formula; space group; method; remark; energy of formation [eV/atom]
Ga4AlAs3Sb2; Cm; DFT (r2SCAN); doubtful: it includes the strain energy of another functional's geometry; -0.37
TiPtSiGe; Pmn21; DFT (r2SCAN); doubtful: it includes the strain energy of another functional's geometry; -0.56